DFT results

Task: estimate the MS1 result for Nb$_2$MoAl (P4$_2$/mmc).
Answer: D(E) averaged from about 0.4 eV below to about 0.4 eV above E$_F$ 0.740 states/eV per atom and configurational energy (Fm$\bar{3}$m ordering taken as zero) -34.12 meV atom⁻¹